DFT results

crystal  space group  system  functional  remark  net spin moment [μ_B/atom]
Ba3MgFe2O9  P-3m1  -  r2SCAN  -  0.0
C4H12Cl2CuN20  P4nc  -  r2SCAN-L  -  0.0
Ti2MnPt2CuSn2  P-4m2  -  rev-vdW-DF2  -  0.2
Sr2CaRuO6  I4/m  -1.6% biaxial strain in the (001) plane  HSE06  -  0.2
Fe3Cu4  R3  +4.5% biaxial strain parallel to (10-10), zero out-of-plane strain  PBEsol  -  1.1
Ni3Cd  I4/mmm  at the lattice parameters of Ni3Ga  PBEsol  -  0.2
Co2NiGeSi2  P4/mmm  -  PBEsol+SOC  -  0.1
BaFe2P4O14  C2/c  -  r2SCAN  not the ground state  0.5
BaNiO2  P3_121  magnetic moments in a 120° arrangement  HSE06  -  0.0
C10H10FeN4O10  P-1  at 3 gigapascals  rVV10  -  0.1
RuAgF6  R-3  -2.4% uniaxial deformation along [0001]  PBEsol0  -  0.4
Mn5Ge  R32  -  HSE06  not the ground state  3.4